SnSi3CGe3 (space group Amm2); SCAN (remark: doubtful: it includes the strain energy of another functional's geometry); formation enthalpy: 0.45 eV per atom
cubic potassium hexachlorostannate (space group #225); PBE (remark: doubtful: it includes the strain energy of another functional's geometry); formation enthalpy: -1.49 eV per atom [measured: formation enthalpy -1477 kJ/mol (298 K)]
KBiRu2O6 (space group #123); PBE (remark: doubtful: it includes the strain energy of another functional's geometry); formation enthalpy: -1.05 eV per atom
K2TeCl3Br3 (space group #160); PET-OMAD-S+D3(BJ) (machine-learned potential); formation enthalpy: -1.33 eV per atom
NbTeF2 (space group P4/mmm); WC; formation enthalpy: -1.86 eV per atom
AgZn (space group R-3m); PBEsol; formation enthalpy: -0.04 eV per atom [measured: AgZn (phase not stated): formation enthalpy -0.0737 eV/atom (298 K)]
Cs2PbO3 (space group #63); r2SCAN (remark: doubtful: it includes the strain energy of another functional's geometry); formation enthalpy: -1.38 eV per atom
CaSn4O8 (space group #166); PBEsol; formation enthalpy: -1.74 eV per atom
TaPbS2 (space group P63/mmc); PBEsol; formation enthalpy: -0.94 eV per atom
GePb7 (space group #215); PW91; formation enthalpy: 0.26 eV per atom
NbRu2Al (space group #123); LDA; formation enthalpy: -0.57 eV per atom
ordered AlSe0.75S0.25 (space group #156); PET-OMAD-S+D3(BJ) (machine-learned potential); formation enthalpy: -0.66 eV per atom
Mg2GeCoO4 (space group #160); PBE; formation enthalpy: -1.59 eV per atom
Sn3GeSi3 (space group #8); r2SCAN; formation enthalpy: 0.11 eV per atom
BaSr2Ti3O9 (space group Cmmm); PBE (remark: doubtful: it includes the strain energy of another functional's geometry); formation enthalpy: -3.09 eV per atom
CSi11 (space group P3m1); MACE-MPA-0 (machine-learned potential); formation enthalpy: 0.15 eV per atom
BC2P (space group #25); PBE (remark: doubtful: it includes the strain energy of another functional's geometry); formation enthalpy: 0.20 eV per atom
Pb3ZrHf2O9 (space group Amm2); SCAN (remark: doubtful: it includes the strain energy of another functional's geometry); formation enthalpy: -2.83 eV per atom
YScGaN3 (space group #6); PBE; formation enthalpy: -1.11 eV per atom
Ta6AlSb (space group Pm-3); PBE; formation enthalpy: -0.10 eV per atom
In5GaAs6 (space group #115); PET-MAD-S 1.6+D3(BJ) (machine-learned potential); formation enthalpy: -0.37 eV per atom
YHfFe4 (space group #216); LDA (remark: doubtful: it includes the strain energy of another functional's geometry); formation enthalpy: -0.22 eV per atom
Mn3WO6 (space group R3); PBE (remark: doubtful: it includes the strain energy of another functional's geometry); formation enthalpy: -1.88 eV per atom
SbAsF6 (space group #6); PET-MAD-S 1.6+D3(BJ) (machine-learned potential) (remark: doubtful: it relaxed to a cell whose proportions differ from the given one's by over 8%); formation enthalpy: -2.38 eV per atom